Crystal  Symmetry  Theory  Result
CuNi2O4  Fd-3m  r²SCAN+U  magnetisation μ_0M 0.17 T; spin polarization at E_F 100 %
Ce1 Fe1 Si2  P-1, No. 2  r2SCAN  electric field gradient V_zz at Fe 3.22 ×10²¹ V/m²; asymmetry parameter of the electric field gradient at Fe 0.87